## interstitial O near the interfaces of HfO2 on an interfacial SiO2 layer on Si(001), 0.9 Å into the amorphous HfO2 from interface 2, the first interface of SiO2 with HfO2, bonded to 1 Hf + 1 O + 1 Si at charge 0, bonded to 1 Hf + 2 Si at charge -2, Fermi level at the VBM of Si, against O2 molecules
HISS results
remark: one site in one model; includes a wider rearrangement of the stack; not converged with the cell's size; not checked against measurements
ΔEf, charge state 0: 0.97 eV

## pristine Cu2O(111), O atom (bonded to H and C; donating 2 H bonds to O) of intact adsorbed acetylacetone (enol), 0.81 nm⁻² coverage
HSE06 ΔSCF on r2SCAN+rVV10 geometries results
remark: its lab check passed, but had no case like this; another termination may be more stable; the surface is metastable, as it has a lower form; includes a rearrangement of the slab; less sure, as electrons probably drifted into a level that the hole pulls down
O 1s binding energy (referenced to the vacuum level of the adsorbate-free surface, calibrated to one measured line): 538.75 eV
O 1s binding energy shift relative to the substrate peak: 3.08 eV

## zinc-blende GaP (space group F-43m), Mo migration by the interstitial mechanism, path: the lowest for long-range travel, charge 0
hybrid DFT (HSE06) results
remark: a change of spin could lower the barrier; not checked against measurements
lowest eigenvalue of the saddle-point elastic dipole tensor relative to the orientation-averaged ground state (positive for lattice expansion): 3.8 eV
ΔP2 (ΔP1 ≤ ΔP2 ≤ ΔP3), principal values of the saddle-point elastic dipole minus the orientation-averaged ground-state dipole, positive = expansive: 12.0 eV
largest eigenvalue of ΔPij = Pij(saddle) − ⟨Pij(ground state)⟩ averaged over orientations (positive for lattice expansion): 13.0 eV

## ScAl (space group Pm-3m), Bi on Sc's site, rich limits set by the pure elements or spontaneous vacancies, ignoring other compounds
DFT (r2SCAN) results
remark: not checked against measurements; may not be converged with the cell's size
defect formation energy of dissolved Bi, Sc-rich chemical potentials, bulk Bi reference: 2.51 eV
defect formation energy of dissolved Bi, Al-rich chemical potentials, bulk Bi reference: 1.52 eV

## amorphous gallium-zinc oxide (1:1 Ga:Zn), O atom (bonded to 2 Ga and 1 Zn; 2.63 Å from the defect) at an O vacancy holding two H (charge 0; as two H on metals; the missing O was bonded to 2 Ga and 1 Zn; nearest metals Ga at 1.8 Å, Zn at 2.0 Å, Zn at 3.0 Å, Zn at 3.1 Å and Ga at 3.2 Å)
LAK on r2SCAN geometries results
remark: such values missed their lab check; a learned potential made the glass; includes a lasting rearrangement of the glass
¹⁷O quadrupole coupling C_Q (eQV_zz/h): 5.12 MHz

## GeO2 glass, one triplet O2 molecule, energetically preferred site in one glass model, centered 3.15 Å from the nearest atom of the unperturbed network, closest approach O–O at 3.05 Å
rev-vdW-DF2 on r2SCAN+rVV10 geometries results
remark: not checked against measurements; a learned potential made the glass; the search can miss sites where the gas takes an electron or reacts
solution energy (relative to the free gas, negative if bound): -0.27 eV

## amorphous gallium-zinc oxide (5:1 Ga:Zn), Ga atom (bonded to 5 O; 2.82 Å from the defect) at interstitial H (charge -1; as a hydroxyl; nearest metals Zn at 2.5 Å, Ga at 2.5 Å, Ga at 2.5 Å, Ga at 2.6 Å and Ga at 2.8 Å)
DFT (r2SCAN) results
remark: not checked against measurements; a learned potential made the glass; metals trap two of the electrons; includes a lasting rearrangement of the glass; without the cell's charged background, about 0.2 eV higher per unit of positive charge; with the core hole its sign may differ
initial-state Ga 1s binding energy relative to the average for gallium in the defect-free film: -0.20 eV
Ga 1s binding energy shift in the initial-state approximation, relative to the same atom without the defect: 0.13 eV

## F-for-O substitution in amorphous In-Zn oxide with 1 In to every 5 Zn, O site, originally CN = 4 with r(O–Zn) = 1.94, 1.94, 2.03, 2.14 Å
DD-PBE0 results
remark: a learned potential made the glass; not checked against measurements; one site in one model
Fermi level, counted upwards from the conduction band minimum, at which the ion takes two electrons and parts into a neutral O vacancy and a distant ion (charge +1): 0.45 eV

## wurtzite-type ZnO with beryllium substituted on 8.33% of the cation sites, (0001) film, +3% epitaxial strain, one Zn44Be4O48 SQS supercell
DFT (r2SCAN) results
remark: the same calculation in r2SCAN+rVV10 missed its lab check
electronic dielectric constant in the basal plane: 4.21
ε∞,∥: 4.19

## h-BN, carbon–beryllium complex (C_B–Be_B), at the measured lattice, charge -1, spin 1/2, about Cs symmetry, nucleus: C with 3 N at 1.36 to 1.42 Å, part of the defect and with the most spin
hybrid DFT (HSE06) results
principal ¹³C hyperfine coupling constant of smallest magnitude: 11.9 MHz
A(¹³C) principal value (second largest in magnitude): 12.0 MHz
principal ¹³C hyperfine coupling constant of largest magnitude: 201 MHz
core contribution to A_iso(¹³C): -77.8 MHz

## wz-Zn0.67Mg0.33O with Al and compensating vacancies on 8.33% and 4.17% of the cation lattice sites, respectively, zero stress, one Zn26Mg16Al4O48 SQS supercell, coherent switching path through the planar layered-hexagonal structure
DFT (LDA) results
½ΔP on switching, c-axis component: 76.8 μC cm⁻²

## AlN, arsenic replacing aluminum (As_Al), spin-polarized, total moment 0 μB at charge state +2 and 1 μB at charge state +1
DFT (r2SCAN) results
remark: one charge is never the lowest (negative U); such energies were too low in their lab check
vertical photoluminescence energy for electron capture at charge +2: 0.79 eV
vertical absorption energy for exciting an electron from the defect at charge +1 to the conduction band: 3.44 eV
classical (Franck-Condon) emission energy for radiative hole capture at charge +1: 1.46 eV
vertical optical ionization energy, hole to the valence band, initial charge state +2: 4.11 eV

## HfO2 (space group Pca21), C on O's site next to C on O's site, charge +1, spin 1/2, on the O site with 4 Hf at a mean 2.18 Å and the O site with 4 Hf at a mean 2.18 Å, about C1 symmetry, nucleus: Hf with 5 O at 2.03 to 2.22 Å and 2 C at 2.23 to 2.26 Å, 2.23 Å from the atom with the most spin
hybrid DFT (HSE06) results
remark: the electron may be partly the host's own
Voronoi spin population of the atom: 0.121 electrons
net p-electron spin within the atom's projector augmented-wave sphere: 0.005 electrons
d-orbital spin population in the atom's PAW sphere: 0.108 electrons

## bare Mo(110), surface Mo atom (bonded to 10 Mo, and to N of the adsorbate; 0.2 Å above the adsorbate-free surface's top heavy atom; one of 3 alike) beside intact adsorbed Ta(NtBu)(NEt2)3, coverage 0.65 per nm²
r2SCAN on r2SCAN+rVV10 geometries results
ground-state partial charge on Mo from Bader analysis: 0.31 e
Bader charge of Mo with the core hole (hole charge included): -0.16 e
max–min spread in initial-state Mo 3d5/2 chemical shifts among like atoms: 0.07 eV

## plasma-free ALD of HfSi on the Si-terminated (210) face of HfSi (axes ordered b < c < a) with alternating Hf(N(CH3)2)4 and SiH4 pulses, Hf(N(CH3)2)4 first, doses: 10 Pa for 2 s then 100 Pa for 10 s, with 5 s purges
a mean-field microkinetic model on rev-vdW-DF2 (worse than guessing on published processes) results
remark: this model missed its lab check; growth from the precursor alone may be false; the model has no sink for the precursor's carbon, so any that stays limits growth; saturation is unsure, as dense layers rebuild the surface; no growth of HfSi, with solid C favoured; that may be false, as this functional puts deposition too far uphill; the precursor alone deposits more if its residues can form a compound; not yet steady
net Hf atom uptake per ALD cycle at 300 °C: 0.00 atoms/nm²
net Si atom uptake per ALD cycle at 300 °C: 0.0082 atoms/nm²

## initially clean GaN(10-10) after adsorption of 18.3 H atoms per nm², 0.99 nm² surface cell
r2SCAN+rVV10 results
remark: a rebuilt layer, which a real surface needn't reach
initial-state mean Bader charge of the surface gallium atoms that go on to bond 1 added H: 1.55 e
mean net atomic charge (Bader) after modification, surface Ga with 1 added H neighbours: 1.52 e
initial mean bond distance to back-bonded N neighbours, intact bonds, for surface Ga that takes up 1 added H: 1.867 Å
mean Ga–N back-bond length after modification, intact back bonds of surface Ga bonded to 1 added H: 1.960 Å

## Al2O3 on Al0.25Ga0.75N(0001), Ga atom (bonded to 1 O at 1.91 Å and 3 N at 1.93 to 1.97 Å; 3.5 Å from the defect's centre; 0.9 Å into the Al0.25Ga0.75N from the interface at the Ga face (0001) of Al0.25Ga0.75N) at interstitial H (charge +1; 0.7 Å into the amorphous Al2O3 from the interface at the Ga face (0001) of Al0.25Ga0.75N) in a stack
HSE06 ΔSCF results
remark: atoms' shifts narrowly missed their lab check; one small model of the interface; the glass has partly ordered; a bond of the stack has broken
ΔBE (Ga 2p, same atom, with defect minus without): 0.40 eV

## pristine TiN(100), surface Ti atom (bonded to 5 N, and to Ga of the adsorbate; level with the adsorbate-free surface's top heavy atom) beside the adsorbed product of the step GaMe3 → GaMe2* + Me*, 0.86 nm⁻² coverage
r2SCAN ΔSCF on r2SCAN+rVV10 geometries results
remark: its lab check passed, but had no case like this; the program warned about the relaxation's electronic state; its calibration, in a metal, may not carry over; the product may have lower forms
EB(Ti 2p3/2) (EF = 0, calibrated to one experimental line): 454.76 eV

## Si4O5N2/Si(001) stack, Si atom (bonded to 1 H at 1.67 Å and 4 Si at 2.34 to 2.47 Å; bonded to the added H; 6.5 Å into the Si from the interface) at interstitial H (charge -1; 7.4 Å into the Si from the interface) in a stack
hybrid DFT (HSE06) results
remark: one small model of the interface
silicon partial atomic charge (IAO scheme, ground state): 0.09 e

## Rh(100) surface reaction RhO(hfac)* → Rh(hfac)* + O*, hfac: hexafluoroacetylacetonate
harmonic transition-state theory on rev-vdW-DF2 results
remark: this method missed its lab check on barriers
log10 of the forward rate constant in s⁻¹ at 200 °C: 8.0
log10 of the forward rate constant in s⁻¹ at 300 °C: 8.9
log10 of the forward rate constant in s⁻¹ at 400 °C: 9.6

## gaseous C(OH), name: hydroxocarbon
G0W0@ωB97X-D3(BJ)//ωB97X-D3(BJ) results
remark: not checked against measurements
binding energy of occupied level 1, counted from the highest, with levels of like energy grouped: 8.6 eV
binding energy of occupied level 2, counted from the highest, with levels of like energy grouped: 12.4 eV
binding energy of occupied level 3, counted from the highest, with levels of like energy grouped: 13.6 eV
binding energy of occupied level 4, counted from the highest, with levels of like energy grouped: 16.0 eV
binding energy of occupied level 5, counted from the highest, with levels of like energy grouped: 17.1 eV
binding energy of occupied level 6, counted from the highest, with levels of like energy grouped: 17.9 eV

## second transition state in the aqueous cleavage of the Si-O bond of Si((CH2)3NH2)(OH)2-OSiH3 (a cluster model of a low-k film or a silane's monolayer) by acid hydrolysis with H3O⁺, 3 further explicit waters, etchant at 1 mol/L, associative path; at this point: H transfer
ωB97M-V/SMD//B3LYP-D4 results
Wiberg bond index of the Si–O bond to the leaving group: 0.51
IAO atomic charge at the Si centre: 1.76 e
charge of the departing O atom in the intrinsic atomic orbital basis: -1.01 e

## NbAl3 (space group No. 139), ruthenium replacing aluminum (Ru_Al), most favorable crystallographically distinct site, rich conditions limited only by the pure elements or spontaneous vacancies, no other intermetallics or compounds included
DFT (r2SCAN) results
remark: not checked against measurements
defect formation energy of dissolved Ru, Nb-rich chemical potentials, bulk Ru reference: 0.68 eV
defect formation energy of dissolved Ru, Al-rich chemical potentials, bulk Ru reference: 1.32 eV

## amorphous In-Ga-Zn oxide (In:Ga:Zn = 1:4:1), Ga atom (bonded to 6 O; 3.98 Å from the defect) at an O vacancy (charge +2; the missing O was bonded to 3 Ga; nearest metals Ga at 2.4 Å, Ga at 2.8 Å, Ga at 2.9 Å, Ga at 3.2 Å and Ga at 3.3 Å)
HSE06 on r2SCAN geometries results
remark: such values missed their lab check; a learned potential made the glass; includes a lasting rearrangement of the glass
C_Q(⁷¹Ga): -22.2 MHz